Simulation summary

HSE06 on r²SCAN geometries gives an O atom (bonded to 2 Ga and 2 Zn; 3.31 Å from the defect) at interstitial H (charge -1; as a hydroxyl; nearest metals Ga at 2.4 Å, Ga at 2.5 Å, Ga at 2.7 Å, In at 2.8 Å and Ga at 2.9 Å) in amorphous InGaZnO4 (remark: such values missed their lab check; a learned potential made the glass; it may ionize in a larger cell; metals trap two of the electrons, and in HSE06 such forms are almost never as stable as charge +1; the sign means little, as η is near 1) an electric quadrupole coupling constant C_Q of the O-17 nucleus of -1.60 MHz.
DFT-PBEsol gives the band of the Si-O stretch of OH bonded to Si (mixed with the motion of the slab's own bonds; the 2nd highest in wavenumber of 3 such; one mode per cell) at the reacting site after the step O-H* + Si(nPr)(OMe)3 → O-Si(nPr)(OMe)2* + MeOH on alpha-cristobalite SiO₂ (101) surface carrying 4.9 × 10¹⁴ single silanols/cm² (1.6 nm² cell) (remark: such values missed their lab check in r2SCAN+rVV10; the product may have lower forms) a harmonic normal-mode frequency of 943 cm⁻¹.